Computed values

- a-In-Zn-O (cation ratio In:Zn = 2:1), Zn atom (bonded to 3 O; to 4 O without the defect; 2.95 Å from the defect) at interstitial H (charge -1; as a hydroxyl; nearest metals Zn at 2.5 Å, Zn at 2.6 Å, In at 2.7 Å, In at 2.8 Å and In at 2.9 Å): HSE06 on r2SCAN geometries (remark: such values missed their lab check; a learned potential made the glass; metals trap two of the electrons, and in HSE06 such forms are almost never as stable as charge +1; includes a lasting rearrangement of the glass) C_Q(⁶⁷Zn) 49.2 MHz
- (001)-oriented polar orthorhombic Hf0.5Zr0.5O2 (space group Pca2_1) between short-circuited (110)-oriented molybdenum electrodes, 8 cation planes thick, ordered alloy, bcc Mo strained to fit the film, abrupt single-domain model, polarization counted from cubic fluorite, with Sr in place of all the outermost cations and 1 O removed for each outermost cation at its top interface: LDA on r2SCAN+rVV10 geometries (remark: not checked against measurements) difference in electron barrier height averaged over both contacts (upward minus downward polarisation) 0.35 eV, excess energy of the P↑ state over the P↓ state -0.19 J/m^2